Computed values

1. cubic Cr3Zn2N (P4132): r²SCAN (remark: the magnetic order is undecided) net magnetization 0.50 μ_B/atom
2. monoclinic HfMoO4 (C2/m): r2SCAN+U theoretical bandgap energy 1.55 eV
3. orthorhombic Hf3GeC2 (Cmcm), (010) face: r²SCAN E_vac − EF 5.11 eV
4. hexagonal TiNb3B8 (P6/mmm): r²SCAN rigidity modulus 233 GPa, Young's modulus 551 GPa
5. monoclinic Fe2GaCrO6 (Cm): r2SCAN+U E_f -1.96 eV/atom
6. orthorhombic Ti2NbMo (Imm2): r²SCAN E_f -0.04 eV/atom
7. ZrSi2O6 (C2/c): HSE06 theoretical bandgap energy 6.79 eV
8. triclinic PNTe (P1): r2SCAN+rVV10 mass per unit volume 4.44 g/cm³, energy above the convex hull of competing phases 93 meV/atom, E_coh 3.77 eV/atom
9. orthorhombic NdMo2O7 (Cmcm): r²SCAN mass per unit volume 5.83 g/cm³, energy above the convex hull of competing phases 86 meV/atom, density of states at the Fermi level 0.13 per eV per atom
10. triclinic Sr2Cu2IrO5 (P-1): r²SCAN maximum magnetic moment on an individual atom 0.43 Bohr magnetons, saturation magnetisation μ_0M_s 0.00 T, min(E_non-FM) − EFM -4 meV per magnetic atom
11. cubic CaMg7Si4 (P-43m): r²SCAN mass per unit volume 2.00 g/cm³, E_coh 2.95 eV/atom
12. monoclinic CuRu2OI6 (P2/c): r2SCAN+rVV10 (remark: the magnetic order is undecided) maximum magnetic moment on an individual atom 0.66 Bohr magnetons, saturation magnetisation μ_0M_s 0.03 T, spin polarization ratio at the Fermi energy (absolute value) 38 %
13. In2TaO5 (Cc): r²SCAN mass per unit volume 7.39 g/cm³, energy above the convex hull of competing phases 50 meV/atom, E_coh 5.68 eV/atom
14. cubic TiP (F-43m): r²SCAN mass per unit volume 3.08 g/cm³, energy above the convex hull of competing phases 675 meV/atom, E_coh 4.67 eV/atom, density of states at the Fermi level 0.74 per eV per atom [experimental value: TiP (P63/mmc): density 4.27 g/cm³ (X-ray)]
15. tetragonal AlTi3N5 (I41/amd): r²SCAN net magnetization 0.00 μ_B/atom
16. tetragonal Hg3Cd2Te5 (I-4m2): r2SCAN+rVV10 atomic volume 34.7 A^3/atom
17. Bi2O3 (P-421c): G0W0 from r2SCAN (with r2SCAN's spin-orbit coupling added) smallest direct bandgap in single-shot GW (G₀W₀) with spin–orbit effects 2.75 eV, theoretical minimum direct gap minus fundamental gap from G0W0 with spin-orbit coupling 0.00 eV
18. tetragonal Mg5SeS4 (I4/mmm): HSE06 theoretical minimum direct band gap 3.66 eV
19. tetragonal BaCo2N2 (I4/mcm): r²SCAN (remark: the magnetic order is undecided) net magnetization 0.00 μ_B/atom
20. trigonal Sb2SiSe5 (P-3m1): r2SCAN+rVV10 atomic volume 24.6 A^3/atom
21. orthorhombic Na2AlO(BO3) (Pna21): r²SCAN atomic volume 12.3 A^3/atom
22. tetragonal SrMg2H6 (P4/mmm): r²SCAN mass per unit volume 2.07 g/cm³, energy above the convex hull of competing phases 2 meV/atom, E_coh 2.55 eV/atom
23. rhombohedral Cs3K7BaSb4 (R3m): r²SCAN atomic volume 42.1 A^3/atom
24. C14 Laves phase NbFe2 (P63/mmc), (0001) face: r²SCAN surface energy γ 2.66 J/m²